DFT results

VMo2Al in P42/mmc, no. 131 / r²SCAN / Mo quadrupolar coupling constant CQ (absolute value): 6.49 MHz / highest-frequency Mo NQR line: 1.93 MHz / aluminum electric field gradient (Vzz): 0.45 ×10²¹ V/m² / η of the EFG at Al: 0.60 / Al quadrupolar coupling constant CQ (absolute value): 1.59 MHz / highest-frequency Al NQR line: 0.448 MHz
FeSn2(BO3)2 in C2/m, no. 12 / r2SCAN+U+rVV10 / B quadrupolar coupling constant CQ (absolute value): 2.67 MHz / highest-frequency B NQR line: 1.33 MHz
CaHfF6 in Cmme / r²SCAN / Hf quadrupolar coupling constant CQ (absolute value): 1935 MHz / highest-frequency Hf NQR line: 413 MHz
ordered Sr0.5Ca0.5NiP in P-3m1, no. 164 / r²SCAN / Ca quadrupolar coupling constant CQ (absolute value): 1.34 MHz / highest-frequency Ca NQR line: 0.288 MHz
Na2CaF4 in I41/amd, no. 141 / r²SCAN / Ca quadrupolar coupling constant CQ (absolute value): 4.09 MHz / highest-frequency Ca NQR line: 0.876 MHz / fluorine electric field gradient (Vzz): 1.16 ×10²¹ V/m² / η of the EFG at F: 0.92
EuAlH5 in P212121, no. 19 / r²SCAN / Al quadrupolar coupling constant CQ (absolute value): 6.92 MHz / highest-frequency Al NQR line: 2.00 MHz
sodium aluminum hydroxycarbonate in Imma, no. 74 / r²SCAN / Al quadrupolar coupling constant CQ (absolute value): 6.26 MHz / highest-frequency Al NQR line: 1.84 MHz / hydrogen electric field gradient (Vzz): 3.41 ×10²¹ V/m² / η of the EFG at H: 0.02 / H quadrupolar coupling constant CQ (absolute value): 0.235 MHz / highest-frequency H NQR line: 0.178 MHz
LaRu2B2 in I4/mmm, no. 139 / r²SCAN / Ru quadrupolar coupling constant CQ (absolute value): 175 MHz / highest-frequency Ru NQR line: 52.5 MHz / boron electric field gradient (Vzz): 1.56 ×10²¹ V/m² / η of the EFG at B: 0.00 / B quadrupolar coupling constant CQ (absolute value): 1.53 MHz / highest-frequency B NQR line: 0.766 MHz
NaBaFe2F9 in P21/c / r2SCAN+U / Ba quadrupolar coupling constant CQ (absolute value): 31.7 MHz / highest-frequency Ba NQR line: 16.2 MHz
Ca2MgPd3Al4 in P-4m2, no. 115 / r²SCAN / Mg quadrupolar coupling constant CQ (absolute value): 0.841 MHz / highest-frequency Mg NQR line: 0.252 MHz
Ca2Zn(BO3)2 in C2/m, no. 12 / r²SCAN / Zn quadrupolar coupling constant CQ (absolute value): 14.6 MHz / highest-frequency Zn NQR line: 4.17 MHz / boron electric field gradient (Vzz): 2.70 ×10²¹ V/m² / η of the EFG at B: 0.11 / B quadrupolar coupling constant CQ (absolute value): 2.65 MHz / highest-frequency B NQR line: 1.33 MHz
CaMgGa2Al2 in P-3m1 / r²SCAN / Mg quadrupolar coupling constant CQ (absolute value): 0.623 MHz / highest-frequency Mg NQR line: 0.187 MHz / gallium electric field gradient (Vzz): 5.13 ×10²¹ V/m² / η of the EFG at Ga: 0.00 / Ga quadrupolar coupling constant CQ (absolute value): 21.2 MHz / highest-frequency Ga NQR line: 10.6 MHz
KBiZn2Cl8 in R-3, no. 148 / r2SCAN+rVV10 / Bi quadrupolar coupling constant CQ (absolute value): 12.2 MHz / highest-frequency Bi NQR line: 2.03 MHz / zinc electric field gradient (Vzz): -5.09 ×10²¹ V/m² / η of the EFG at Zn: 0.00 / Zn quadrupolar coupling constant CQ (absolute value): 15.0 MHz / highest-frequency Zn NQR line: 4.50 MHz
Hf2N2Se in P-3m1 / r²SCAN / N quadrupolar coupling constant CQ (absolute value): 0.407 MHz / highest-frequency N NQR line: 0.305 MHz / selenium electric field gradient (Vzz): 8.92 ×10²¹ V/m² / η of the EFG at Se: 0.00
BiTiBO5 in C2/c, no. 15 / r²SCAN / Ti quadrupolar coupling constant CQ (absolute value): 61.0 MHz / highest-frequency Ti NQR line: 12.9 MHz / boron electric field gradient (Vzz): 0.093 ×10²¹ V/m² / η of the EFG at B: 0.65 / B quadrupolar coupling constant CQ (absolute value): 0.091 MHz / highest-frequency B NQR line: 0.049 MHz
Ba2Pd4Ge3As in P-4m2, no. 115 / r²SCAN / As quadrupolar coupling constant CQ (absolute value): 96.0 MHz / highest-frequency As NQR line: 48.0 MHz